DFT results

1. AuCu2Li [I-4m2]: DFT (PBEsol) E_form -0.18 eV atom⁻¹
2. ZrPdAg [I4mm]: PBEsol+DMFT largest paramagnetic-state d-shell local moment at long times 0.018 Bohr magnetons, largest unscreened (instantaneous) d-shell local moment 0.776 Bohr magnetons, quasiparticle mass enhancement 1/Z 1.005
3. pyrite-type GeN2 [Pa-3], -3% uniaxial strain along [111], other dimensions held: evGW@r2SCAN calculated smallest valence-to-conduction band gap at the same k-point 5.365 eV, median optical transition energy 10.99 eV
4. ScGe₂BiTe₅ [R3m]: optPBE-vdW E_form -0.44 eV atom⁻¹